trigonal cesium antimony chloride (P321), under 8 GPa pressure; PBEsol; volume strain εV: -23.18 %